* BNaO₇P₂ in Aem2: r2SCAN+rVV10 lowest optical vibration at Γ 78 cm⁻¹, highest vibration at Γ, with the longitudinal shift 1323 cm⁻¹
* RbLiCl2 in Cmcm: r2SCAN+rVV10 lowest optical vibration at Γ 31 cm⁻¹, highest vibration at Γ, with the longitudinal shift 425 cm⁻¹, mean frequency of the polar vibrations 39 cm⁻¹
* KAuMoO4 in C2/c: r2SCAN+rVV10 lowest optical vibration at Γ 25 cm⁻¹, highest vibration at Γ, with the longitudinal shift 966 cm⁻¹
* AsPPd in C2: r2SCAN+rVV10 lowest optical vibration at Γ 100 cm⁻¹, highest vibration at Γ, with the longitudinal shift 431 cm⁻¹
* CaSiY₃ in Pm3̄m: PBE lowest optical vibration at Γ 60 cm⁻¹, highest vibration at Γ, without the longitudinal shift 306 cm⁻¹
* AuLiS₂ in P4₂/mmc: r2SCAN+rVV10 lowest optical vibration at Γ 26 cm⁻¹, highest vibration at Γ, with the longitudinal shift 478 cm⁻¹
* AlF₆Li₃ in Pna2₁: r2SCAN+rVV10 lowest optical vibration at Γ 86 cm⁻¹, highest vibration at Γ, with the longitudinal shift 743 cm⁻¹
* CdMoTeO6 in P-421m: r2SCAN+D4 lowest optical vibration at Γ 44 cm⁻¹, highest vibration at Γ, with the longitudinal shift 979 cm⁻¹, least principal static permittivity 7.49
* LaNi₅Sb₃ in Cmcm: PBEsol lowest optical vibration at Γ 30 cm⁻¹, highest vibration at Γ, without the longitudinal shift 283 cm⁻¹, frequency of La in step with its own copies 82 cm⁻¹
* CaGeMgO₄ in Pnma: r2SCAN+rVV10 lowest optical vibration at Γ 76 cm⁻¹, highest vibration at Γ, with the longitudinal shift 839 cm⁻¹
* In₂MgSe₄ in P2₁/m: r2SCAN+rVV10 lowest optical vibration at Γ 30 cm⁻¹, highest vibration at Γ, with the longitudinal shift 321 cm⁻¹
* AsTe₂Tl in R3̄m: r2SCAN+rVV10 lowest optical vibration at Γ 37 cm⁻¹, highest vibration at Γ, with the longitudinal shift 174 cm⁻¹
* B₆Y in P4/mmm: r2SCAN lowest optical vibration at Γ -20 cm⁻¹, highest vibration at Γ, without the longitudinal shift 1345 cm⁻¹
* Li₂Mg₂PtSr in P3̄m1: PBEsol lowest optical vibration at Γ 25 cm⁻¹, highest vibration at Γ, without the longitudinal shift 383 cm⁻¹, frequency of Sr in step with its own copies 53 cm⁻¹
* LiLuTe₂ in P3m1: r2SCAN+rVV10 lowest optical vibration at Γ 80 cm⁻¹, highest vibration at Γ, with the longitudinal shift 386 cm⁻¹
* As₂Rb₂Si in Ibam: r2SCAN+rVV10 lowest optical vibration at Γ 58 cm⁻¹, highest vibration at Γ, with the longitudinal shift 415 cm⁻¹